(100)-oriented N1 Sc3 Zr1 surface (space group No. 221) by r²SCAN -> surface energy γ 1.22 J/m²
(111)-oriented As3 Co1 Mn3 surface (space group No. 62) by r²SCAN -> surface energy γ 0.85 J/m²
TaMo5HTe8 (space group P31), (10-11) surface by r²SCAN -> surface energy γ 0.30 J/m²
(101̄0)-oriented B1 Mg3 Sb3 surface (space group No. 176) by r²SCAN+rVV10 (remark: may be polar) -> surface energy γ 0.64 J/m²
(100)-oriented ordered ZnGa₀.₆Al₀.₄AsS surface (space group No. 25) by r²SCAN -> surface energy γ 0.65 J/m²
(310)-oriented cubic quadruple perovskite CaMn₇O₁₂ surface by r²SCAN -> surface energy γ 1.43 J/m²
Zr3Te (space group I-4), (121) surface by r²SCAN -> surface energy γ 1.36 J/m²
(001)-oriented Ge2 La1 Ru2 surface (space group No. 139), different surface termination by PBEsol -> surface energy γ 1.34 J/m²
TiMoN2 (space group P63/mmc), (10-10) surface by r²SCAN -> surface energy γ 1.64 J/m²
NdSc7Hf8N16 (space group R-3m), (10-14) surface by r²SCAN -> surface energy γ 1.49 J/m²
(112)-oriented B2 Gd1 K3 O6 surface (space group No. 62) by r²SCAN -> surface energy γ 0.74 J/m²
ZrFeGe2 (space group Pbam), (010) surface by r²SCAN -> surface energy γ 1.59 J/m²
Y2UZrN5H (space group P1), (2-10) surface by r²SCAN -> surface energy γ 0.87 J/m²
(021)-oriented Cu1 Ni2 Pt9 Sc1 Zn3 surface (space group No. 47) by r²SCAN -> surface energy γ 1.90 J/m²
(112)-oriented In7 Li3 P8 surface (space group No. 119) by r²SCAN+rVV10 (remark: may be polar) -> surface energy γ 0.85 J/m²
(110)-oriented C1 Ge7 In7 O28 Sc1 surface (space group No. 1) by r²SCAN -> surface energy γ 1.03 J/m²